| Compound | Space group | Case | Functional | Remark | Result |
|---|---|---|---|---|---|
| SrRh2Se6 (strontium rhodium selenide) | P-31m, No. 162 | - | r2SCAN-L | - | ΔHf -0.60 eV per atom |
| Ti8Ge | I4/mmm | -1% uniaxial strain along [110] | DFT-PBEsol | - | density of electronic states g(E) within roughly 0.2 eV on either side of the Fermi level 1.173 states/eV per atom; strain energy per atom 0.417 meV atom⁻¹; σ (uniaxial, tension positive) -0.861 GPa |
| ScAlPAs | I4_1md, No. 109 | - | PET-MAD-S 1.6 (machine-learned potential) | - | V/N 18.7 Å3/atom |
| Ga2STe2 | Imm2, No. 44 | -1.5% biaxial strain parallel to (100) | optB88-vdW | - | reciprocal of the direction-averaged inverse hole effective mass 0.293 mₑ |
| Sn5SSe3Te | R3m, No. 160 | at 4 gigapascals | DFT-PBEsol | - | lattice parameter a 4.146 Å; lattice parameter c 50.35 Å; ρ_calc 6.580 g/cm3; mean nearest-neighbour distance 2.902 Å; shortest bond length from Se to its first coordination sphere 2.912 Å; longest Se bond length in the first coordination shell 2.919 Å |
| Sr2CdZnO2S2 | P3m1, No. 156 | - | HSEsol | - | calculated smallest direct gap 3.180 eV; reciprocal of the direction-averaged inverse hole effective mass 0.578 mₑ; isotropic shear modulus μ (Hill approximation) 31.17 GPa; Young's modulus (Voigt–Reuss–Hill average) 81.45 GPa; C11 118.1 GPa; C12 54.38 GPa |
| Mg3Zn3Se4Te2 | P3m1, No. 156 | - | DFT-r2SCAN | - | lattice parameter a 4.217 Å; lattice parameter c 20.65 Å; ρ_calc 4.386 g/cm3; mean nearest-neighbour distance 2.523 Å |
| Ta2TiSiC4 | P3m1, No. 156 | P3m1 chemical order, 20% hetero-pairs | DFT-HSE06 | doubtful: it includes the strain energy of another functional's geometry | ΔHf -0.11 eV per atom |
| KReBr6 | R-3 | -3% biaxial strain in the (0001) plane | PBEsol+SOC | - | density of electronic states g(E) within roughly 0.2 eV on either side of the Fermi level 0.561 states/eV per atom; max. atomic spin moment ms 1.396 Bohr magnetons; magnitude of the largest atomic orbital magnetic moment 0.203 Bohr magnetons |
| intermetallic RuCuAl2 | Imm2, No. 44 | - | MACE-MPA-0 (machine-learned potential) | without LO-TO splitting | highest phonon wavenumber at q = 0 (without LO–TO splitting) 317 1/cm |
| Rb2KAs | P63/mmc | - | MACE-MPA-0 (machine-learned potential) | - | V/N 41.4 Å3/atom |
| intermetallic TaSn | F-43m, No. 216 | - | DFT-HSE06 | - | V/N 30.9 Å3/atom |
| NbWMoS6 | P3m1 | - | DFT-r2SCAN | - | density of electronic states g(E) within roughly 0.2 eV on either side of the Fermi level 0.290 states/eV per atom |
| intermetallic Ti4Co2AgIn4 | P2/m, No. 10 | - | SevenNet-l3i5 (machine-learned potential) | - | B0 91 GPa |
| Hf3Si3N8 | C2, No. 5 | - | HSE06@PBE | - | calculated electronic band gap 3.06 eV |
| CdRhF6 (cadmium rhodium fluoride) | P-31c, No. 163 | - | DFT-HSE06 | - | magnetization M 0.12 μB per atom |